First-principles data

Formula & Symmetry & System & Method & Remark & Result \\
\hline
step Ir(CH2CHCH2)(CO)3* + O* → Ir(CH2CCH2)(CO)3* + OH* on Ir(111) with a preadsorbed O coverage of 7.4 nm⁻² & - & surface cell area 1.61 nm² & harmonic transition-state theory on RPBE//rev-vdW-DF2 & a ligand is bound by another atom than usual; an adsorbed state may be short-lived; the barrier may be far too high, as the path may not begin at the reactant's lowest pose; may be too fast, as any rise to the separated fragments isn't counted & log10 of the site-normalized forward rate constant in s⁻¹ at unit coverages, 200 °C -2.2; log10 of the site-normalized forward rate constant in s⁻¹ at unit coverages, 300 °C 0.6; log10 of the site-normalized forward rate constant in s⁻¹ at unit coverages, 400 °C 2.6 \\
sinoite (disilicon dinitride oxide) & - & Co incorporated on the Si sublattice, charge -2, spin 3/2, about C1 symmetry, nucleus: Co with 1 O at 1.87 Å and 3 N at 1.95 to 1.96 Å, part of the defect and with the most spin & HSE06 & transition-metal guests' couplings missed their lab check; the orbital term is left out, and may be large & smallest-magnitude principal value of the ⁵⁹Co hyperfine tensor -82.5 MHz; cobalt-59 hyperfine coupling tensor eigenvalue with the second-largest absolute value -145 MHz; ⁵⁹Co principal hyperfine coupling constant of largest magnitude -160 MHz; core-polarization contribution to the isotropic hyperfine coupling of ⁵⁹Co -219 MHz \\
substitutional Br replacing one N atom in the outermost plane of the N-terminated ε-TaN(10-11) surface & - & Br shifts off the site during geometry optimization & rev-vdW-DF2 & - & Br height above the topmost atoms of the clean surface 1.51 Å; off-site displacement of Br 1.78 Å; closest bromine–tantalum contact distance 2.62 Å; q_Bader(Br) -0.59 e; Δr_max (host atoms) 0.18 Å \\
θ-aluminum(III) oxide & - & Al vacancy paired with N incorporated on the O sublattice, charge -2, spin 1, on the Al site with 4 O at a mean 1.77 Å and the O site with 3 Al at a mean 1.83 Å, about Cs symmetry, nucleus: O with 4 Al at 1.80 to 2.03 Å, 2.68 Å from the atom with the most spin, mean of 2 alike & HSE06 & - & smallest-magnitude principal value of the ¹⁷O hyperfine tensor -1.87 MHz; ¹⁷O A-tensor eigenvalue of intermediate magnitude -2.01 MHz; principal component of A(¹⁷O) with the largest absolute value -8.67 MHz; A_iso^core(¹⁷O) 1.50 MHz \\
β-gallium sesquioxide & C2/m, no. 12 & Tc incorporated on the Ga sublattice, charge +3, spin 1/2, on the Ga site with 4 O at a mean 1.84 Å, about Cs symmetry, nucleus: Ga with 6 O at 1.90 to 2.23 Å, 3.55 Å from the atom with the most spin, mean of 2 alike & DD-PBE0 on HSE06 geometries & - & nuclear quadrupole coupling constant (NQCC) of gallium-69 23.2 MHz; Voronoi spin population of the atom 0.005 electrons \\
aqueous peracetic acid–HF oxidation of the Si–H bond of SiH2(GeH3)–H as a molecular model of SiGe & - & explicit solvation +3 H2O, 1 M etchant, components pre-bound, alternative to the lowest path located, one-step oxidation & LC-ωPBE-D3(BJ)/SMD//B3LYP-D4 & this method missed its lab check & maximum Gibbs energy rise from the reactants or any minimum to a later transition state at 25 °C 156.0 kJ mol⁻¹ \\
P42/nmc tetragonal Hf0.5Zr0.5O2 containing 9.38% yttrium and 9.38% vanadium on the metal sites & - & zero stress, one Hf13Zr13Y3V3O64 special quasirandom structure (SQS) & HSE06 on r2SCAN+rVV10 geometries & not checked against measurements; the polar phase is strongly distorted & highest occupied energy level vs. that of the polar Pca2_1 polymorph, aligned on the anions 0.04 eV; conduction-band offset relative to the polar Pca21 phase (anion-aligned) 0.14 eV \\
amorphous In-Ga mixed oxide with a molar In-to-Ga ratio of 2:1 & - & 13 O atoms (those within 4 Å of the defect) at interstitial H (charge -1; as H on metal; nearest metals In at 1.7 Å, Ga at 2.6 Å, In at 2.8 Å, In at 3.0 Å and In at 3.4 Å) & r2SCAN & not checked against measurements; a learned potential made the glass; usually not the lowest form at this charge; includes a lasting rearrangement of the glass; without the cell's charged background, about 0.2 eV higher per unit of positive charge & site-averaged initial-state O 1s CLBE shift relative to the same sites without the defect -0.03 eV \\
HfF4(100) surface & - & ligand transfer F* + Ga(CH3)3 → CH3* + GaF(CH3)2, which hands CH3 to a top Hf atom (originally bonded to 6 F), 1.52 nm² surface cell & ωB97M-V//r2SCAN+rVV10 & r2SCAN+rVV10 missed its lab check on barriers; a lower path may exist; a more strongly bound state lies off this path & maximum energy climb along the path through desorption, from any state to a later one 2.06 eV \\
diamond cubic elemental silicon & - & F at an interstitial site paired with a substitutional As atom, M_tot = 0 μ_B at q = +2, M_tot = 1 μ_B at q = +1 & HISS & one charge is never the lowest (negative U); the pair isn't bound at some charges; such values missed their lab check & relaxation energy in charge state +2, from the equilibrium geometry of charge state +1 0.29 eV; Huang–Rhys S of the final charge state +2 after a vertical transition at the geometry of charge state +1 9.5; effective phonon energy at charge +2, +2/+1 configuration coordinate 30 meV; relaxation energy in charge state +1, from the equilibrium geometry of charge state +2 0.14 eV; Huang–Rhys S of the final charge state +1 after a vertical transition at the geometry of charge state +2 7.1; effective phonon energy at charge +1, +2/+1 configuration coordinate 19 meV \\
hexagonal lanthanum sesquioxide & P-3m1, no. 164 & Si incorporated on the La sublattice paired with Ge incorporated on the La sublattice, charge +1, spin 1/2, about C1 symmetry, nucleus: Ge with 3 O at 1.80 to 1.87 Å, part of the defect and with the most spin & DD-PBE0 on HSE06 geometries & this charge is never the stable one; the isotropic part lacks core polarization & ⁷³Ge isotropic HF parameter a -609 MHz; b(⁷³Ge) (hyperfine tensor with A∥ = a + 2b) -19.3 MHz \\
gas-phase ligand-exchange reaction SiHI2CH2CH3 + Zn(C2H5)2 → SiI2(CH2CH3)2 + ZnH(C2H5) & - & - & PBE0-D3(BJ)//ωB97X-D3(BJ) & not checked against measurements & Δ_rH(298 K) -43.5 kJ mol⁻¹ \\